DFT results

Compound & Functional & Remark & Result \\
\hline
BaxCa1−xHfO3 (x = 0.5)/SrxCa1−xZrO3 (x = 0.5) heterojunction on a (001) Ba0.5Ca0.5HfO3 substrate & a dielectric-dependent hybrid+SOC & - & ΔEv (first layer relative to the second layer) -0.008 eV; calculated energy gap of the first layer 6.051 eV; calculated energy gap of the second layer 5.989 eV \\
AlxGa1−xSb (x = 0.625)/ZnxCd1−xTe (x = 0.9375) heterojunction on a (110) Al0.0625Ga0.9375Sb substrate & HSE06+SOC & - & ΔEv (first layer relative to the second layer) 0.580 eV; calculated energy gap of the first layer 1.267 eV; calculated energy gap of the second layer 1.910 eV \\
F-43m CdSe(100) on F-43m CdS(100), fit 2 & r²SCAN+rVV10 with dielectric-dependent hybrid r²SCAN band edges & this method missed its lab check & ΔEc (film relative to the substrate) -0.22 eV \\
P21/m PbTi3O7(001) on F-43m BeS(111)B & r²SCAN+rVV10 with HSE06 band edges & - & ΔEv (film relative to the substrate) -1.36 eV; ΔEc (film relative to the substrate) -2.15 eV \\
P42/nmc ZrO2(001) on monolayer MoTe2 & r²SCAN+rVV10 & this method missed its lab check & optical dielectric constant of the film along the surface normal 4.68 \\
LaSb5O12(10-14) (R-3m) on GeTe(11-20) (R3m) & r²SCAN+rVV10 & - & W_sep 0.66 J/m^2; minimum atom–atom distance between film and substrate 1.78 Å; interface dipole -0.44 eV \\
ZrN/6H-SiC(000-1) Schottky junction & r²SCAN & - & interfacial energy γ 1.10 J/m^2 \\
V2AlC(0001) (P6_3/mmc) on SiO2(01-11) (P3_221) & r²SCAN+rVV10 & this method failed a lab check: work of separation & W_sep 2.44 J/m^2 \\